{"formula": "the reaction H2O* → OH* + H* on Rh(211) precovered with 1.7 (EtCp) per nm²", "case": "1.78 nm² cell", "xc": "optB88-vdW//rev-vdW-DF2", "remark": "not checked against measurements", "reaction energy (each species adsorbed separately) [eV]": -0.44}
{"formula": "cyclo[CCH(O)CH2CH2CCHCH2CH2]* + O* → cyclo[CCCH2CH2CCH(O)CH2CH2]* + OH* on Ir(100)", "xc": "rev-vdW-DF2", "remark": "not checked against measurements", "reaction energy (each species adsorbed separately) [eV]": -0.50}
{"formula": "hydroxylated w-ZnO(0001) with 5.6 bridging OH nm⁻²", "case": "reaction O-H* + O-ZnCl* → (O)2Zn* + HCl (later ligand exchange; following O-H* + ZnCl2 → O-ZnCl* + HCl; the grafted Zn is bonded to one O and one OH of the surface), slab area 1.08 nm² per cell", "xc": "RPBE//r2SCAN+rVV10", "remark": "not checked against measurements; the polar slab has an unscreened field", "reaction energy (to the separated products) [eV]": 2.10, "reaction energy (to the separated products, at the best site found) [eV]": 2.12, "reaction energy (to the adsorbed products, before desorption) [eV]": 2.19, "desorption energy of the gaseous product [eV]": -0.08}
{"formula": "reaction SiH2Br2* → SiH2Br* + Br* on Si-terminated ZrSi2(021) (axes c < a < b)", "xc": "r2SCAN+rVV10//rev-vdW-DF2", "remark": "not checked against measurements", "reaction energy (each species adsorbed separately) [eV]": -1.85}
{"formula": "reaction Al(Me-amd)Cl* → Al(Me-amd)* + Cl* on Al/Cu-terminated θ-CuAl2(101)", "case": "Me-amd: N,N'-dimethylacetamidinate", "xc": "r2SCAN+rVV10//rev-vdW-DF2", "remark": "this method puts whole depositions too far uphill", "reaction energy (each species adsorbed separately) [eV]": -0.02}
{"formula": "HCOOH* → HCOO* + H* on Ru(10-15) with 2.4 Me-amd per nm²", "case": "1.69 nm² cell, Me-amd: N,N'-dimethylacetamidinate", "xc": "rev-vdW-DF2", "remark": "not checked against measurements", "reaction energy (each species adsorbed separately) [eV]": -1.19}
{"formula": "Si(100)-(2×1), with one H on each dimer atom", "case": "etch step (*Si)2(*SiH)SiH → the surface without it + SiH2(g) (SiH2 leaving, with its neighbour's H), 1.18 nm² cell", "xc": "rev-vdW-DF2//r2SCAN+rVV10", "remark": "r2SCAN+rVV10 missed its lab check on desorption; for the first to leave a perfect terrace", "reaction energy (to the separated products) [eV]": 6.13}
{"formula": "Al(CH3)2Cl2(ads) → Al(CH3)Cl2(ads) + CH3(ads) on mixed-terminated (Al/Ru) RuAl(110)", "xc": "RPBE//rev-vdW-DF2", "remark": "this method puts whole depositions too far uphill; a bond is so stretched that an adsorbate may be little more than its pieces", "reaction energy (each species adsorbed separately) [eV]": -0.59}
{"formula": "H-saturated 3C-SiC(001) (2×1) surface", "case": "reaction NH2(g) + H* → NH3(g) (abstraction by a radical) at a surface Si atom, periodic surface cell, 1.52 nm²", "xc": "rev-vdW-DF2//r2SCAN+rVV10", "remark": "not checked against measurements", "reaction energy (from the separated reactants to the separated products) [eV]": -1.23, "reaction energy (from the separated reactants to the adsorbed products, before desorption) [eV]": -1.35, "desorption energy of the gaseous product [eV]": 0.12}
{"formula": "clean hexagonal La2O3(0001)", "case": "etch step *OH + *OH → *O + H2O(g) (H2O forming from OH and a neighbouring OH; once the site has reacted with 2 HBr), supercell cross-section 1.20 nm²", "xc": "HSE06-D3(BJ)//r2SCAN+rVV10", "remark": "not checked against measurements; the initial surface may have a lower form", "reaction energy (to the separated products) [eV]": 1.58}
{"formula": "Zn(C2H5)2_ads + WOF4_ads → Zn(C2H5)2F_ads + WOF3_ads over W(110)", "xc": "r2SCAN+rVV10//rev-vdW-DF2", "remark": "this method puts whole depositions too far uphill; an adsorbate has partly split", "reaction energy (each species adsorbed separately) [eV]": -0.58}
{"formula": "amorphous Si2N2O with 1.7 NH2, 3.4 OH and 3.4 NH per nm²", "case": "etch step (*N)(*O)2Si(OH) + H2O(g) → (*O)2Si(OH)2 + *NH (H2O breaking the Si-N back bond), at the Si that starts bonded to O at 1.62, O at 1.63, O at 1.63 and N at 1.71 Å, whose 1.71 Å bond breaks, 1.18 nm² cell", "xc": "HSE06-D3(BJ)//r2SCAN+rVV10", "remark": "not checked against measurements; its edge-sharing tetrahedra may be unusually reactive; one patch of a glass that a learned potential made; one site of one small amorphous model; the surface is metastable, as it has a lower form", "reaction energy (from the separated reactants to the product) [eV]": -0.22}
{"formula": "clean Ge(001)-(2×1) apart from the reaction site", "case": "reaction SiH2Cl* → SiH2* + Cl* (decomposition of an adsorbed fragment; the group's Cl moves to a surface Ge atom that is bonded to its site, and its Si atom bonds to a surface Ge atom that is bonded to its site) at neighbouring atoms of two dimers in one row (Ge-SiH2Cl and Ge-Cl), periodic surface cell, 2.56 nm²", "xc": "HSE06-D3(BJ)//r2SCAN+rVV10", "remark": "not checked against measurements; the reference surface relaxed to a lower form", "reaction energy [eV]": 0.31, "reaction energy (to the product, at the best site found) [eV]": 0.17}
{"formula": "(2×1) phase of H-covered Ge(001)", "case": "reaction Cl(g) + H* → HCl(g) (abstraction by a radical) at a surface Sn atom next to Ge, periodic surface cell, 2.56 nm²", "xc": "RPBE//r2SCAN+rVV10", "remark": "not checked against measurements", "reaction energy (from the separated reactants to the separated products) [eV]": -1.87, "reaction energy (from the separated reactants to the adsorbed products, before desorption) [eV]": -1.74, "desorption energy of the gaseous product [eV]": -0.13}
{"formula": "Ni(111) with a terrace Cl coverage of 1.2 nm⁻²", "case": "etch step *NiCl + *Cl → NiCl2(g) (the Ni is an adatom, and takes Cl from the terrace), 0.83 nm^2 surface supercell", "xc": "RPBE//r2SCAN+rVV10", "remark": "not checked against measurements; the open-shell product is less sure", "reaction energy (to the separated products) [eV]": 1.64, "desorption energy of the gaseous product [eV]": 1.85}
{"formula": "Al(acac)I2* → AlI2* + acac* on the Al-terminated NiAl(100) surface", "case": "acac: acetylacetonate", "xc": "r2SCAN+rVV10//rev-vdW-DF2", "remark": "this method puts whole depositions too far uphill; an adsorbate has partly split", "reaction energy (each species adsorbed separately) [eV]": 0.45}
{"formula": "glassy Ga2O3", "case": "reaction Ga-O + HBr → Ga-Br + H-O of one molecule with one Ga-O bond, avg. over 3 typical bond sites", "xc": "r2SCAN on r2SCAN+rVV10 geometries", "remark": "the same calculation in r2SCAN+rVV10 missed its lab check on reaction energies; a learned potential made the glass; the search is unsure in glasses with a metal; many such bonds gave no path; at some sites the attacked bond doesn't fully break; at some sites it includes a lasting rearrangement of the glass", "reaction energy (from the free gas and the empty glass, negative if favourable) [eV]": 1.85}
{"formula": "the reaction Hf(NH2)Br2* → HfBr2* + NH2* on Hf/N-terminated HfN(100)", "xc": "RPBE//rev-vdW-DF2", "remark": "this method puts whole depositions too far uphill", "reaction energy (each species adsorbed separately) [eV]": 0.50}
{"formula": "cleavage of adsorbed SiH2Cl2 to adsorbed SiH2Cl plus adsorbed Cl on Ru/Si-terminated CsCl-type RuSi(110) precovered to 3.1 PF3 per nm²", "case": "cell cross-section 0.97 nm^2", "xc": "rev-vdW-DF2", "remark": "not checked against measurements; it may split as it lands", "reaction energy (each species adsorbed separately) [eV]": 0.10}
{"formula": "the reaction Zr(CH3O)(MeCp)2(CH3)* + H* → Zr(CH3O)(MeCp)(CH3)* + MeCpH* on Al-terminated D023-ZrAl3(110)", "case": "MeCpH: 1-methylcyclopentadiene", "xc": "r2SCAN+rVV10//rev-vdW-DF2", "remark": "this method puts whole depositions too far uphill", "reaction energy (each species adsorbed separately) [eV]": -0.37}
{"formula": "glassy Zr2Al2O7", "case": "reaction Zr-O + NH3 → Zr-NH2 + H-O of one molecule with one Zr-O bond, one typical reaction site, bond length 2.17 Å, first shell of the attacked Zr: 7 O, of the leaving O: 1 Al and 2 Zr at 97° and 107° to the bond", "xc": "rev-vdW-DF2 on r2SCAN+rVV10 geometries", "remark": "the same calculation in r2SCAN+rVV10 missed its lab check on reaction energies; a learned potential made the glass; other bonds change too; the search is unsure in glasses with a metal; the attacked bond doesn't fully break", "reaction energy (from the free gas and the empty glass, negative if favourable) [eV]": 2.71}
{"formula": "otherwise clean Si(001)-2×1", "case": "reaction F* + H* → HF(g) (recombinative desorption) at neighbouring atoms of two dimers in one row (Si-F and Ge-H), slab area 2.36 nm² per cell", "xc": "rev-vdW-DF2//r2SCAN+rVV10", "remark": "not checked against measurements; the reference surface relaxed to a lower form", "reaction energy (to the separated products) [eV]": 2.02, "reaction energy (to the adsorbed products, before desorption) [eV]": 1.93, "desorption energy of the gaseous product [eV]": 0.09}
{"formula": "amorphous HfAl2O5", "case": "reaction Hf-O + HCl → Hf-Cl + H-O of one molecule with one Hf-O bond, lowest found in a search over such bonds", "xc": "rev-vdW-DF2 on r2SCAN+rVV10 geometries", "remark": "the same calculation in r2SCAN+rVV10 missed its lab check on reaction energies; a learned potential made the glass; the search is unsure in glasses with a metal; the attacked bond doesn't fully break", "reaction energy (from the free gas and the empty glass, negative if favourable) [eV]": -0.58}
{"formula": "surface dissociation step SiF2I* + * → SiFI* + F* on Co/Si-terminated CoSi2(110)", "xc": "rev-vdW-DF2", "remark": "not checked against measurements", "reaction energy (each species adsorbed separately) [eV]": 0.54}
{"formula": "glassy CaMgSi2O6", "case": "reaction Mg-O + HF → Mg-F + H-O of one molecule with one Mg-O bond, lowest of all such bonds tested", "xc": "PBE0-D3(BJ) on r2SCAN+rVV10 geometries", "remark": "the same calculation in r2SCAN+rVV10 missed its lab check on reaction energies; a learned potential made the glass; the search is unsure in glasses with a metal; the attacked bond doesn't fully break", "reaction energy (from the free gas and the empty glass, negative if favourable) [eV]": -1.64}
{"formula": "bare (010) surface of α-MoO3", "case": "ligand transfer O* + PF5 → O-PF4* + F*, which hands F to a top Mo atom (originally bonded to 6 O), 1.29 nm^2 surface supercell", "xc": "rev-vdW-DF2//r2SCAN+rVV10", "remark": "not checked against measurements; the ligand ends on another atom; the slab may be too thin", "reaction energy (from the separated reactants to the product) [eV]": 0.58}
{"formula": "clean GaP (110) facet", "case": "reaction Mg (adatom) + Ga (top layer) → Mg (top layer) + Ga (adatom) (an adatom's exchange into the top layer), periodic surface cell, 1.25 nm²", "xc": "r2SCAN+rVV10", "remark": "not checked against measurements", "reaction energy [eV]": 0.08}
{"formula": "Ni(CH3)Cl* + H* → NiCl* + CH4* on Al-terminated Ni2Al3(10-11)", "xc": "RPBE//rev-vdW-DF2", "remark": "this method puts whole depositions too far uphill", "reaction energy (each species adsorbed separately) [eV]": -0.12}
{"formula": "pristine IrO2(110) surface", "case": "etch step *OH + *OH → *O + H2O(g) (H2O forming from OH and a neighbouring OH; once the site has reacted with 2 HBr), 1.20 nm^2 surface supercell", "xc": "r2SCAN+rVV10", "remark": "not checked against measurements; a structure isn't fully relaxed; the initial surface may have a lower form", "reaction energy (to the separated products) [eV]": 3.79}
{"formula": "the reaction Mo(CH2CHCHCH2)3* → Mo(CH2CHCHCH2)2* + CH2CHCHCH2* on Mo(110)", "xc": "rev-vdW-DF2", "remark": "this method puts whole depositions too far uphill", "reaction energy (each species adsorbed separately) [eV]": -0.47}
{"formula": "α-cristobalite SiO2(101) with 4.9 single silanols per nm²", "case": "etch step (*NH)2(*O)SiF + HF(g) + NH3(g) → (*NH)2SiF2 + *OH + NH3(g) (HF breaking the Si-O back bond, with NH3 as the proton's relay; NH in place of two of the site's O neighbours), 1.63 nm² cell", "xc": "r2SCAN+rVV10", "remark": "not checked against measurements", "reaction energy (from the separated reactants to the separated products) [eV]": -0.01, "reaction energy (from the separated reactants to the separated products, at the best site found) [eV]": -0.24}
{"formula": "Ti(0001) with a terrace I coverage of 0.8 nm⁻²", "case": "etch step *Ti + *I → TiI(g) (the Ti is an adatom, and takes I from the terrace), 1.19 nm^2 surface supercell", "xc": "rev-vdW-DF2//r2SCAN+rVV10", "remark": "not checked against measurements; its electronic state is in doubt; r2SCAN+rVV10's magnetism here may be an artefact", "reaction energy (to the adsorbed products, before desorption) [eV]": -0.10}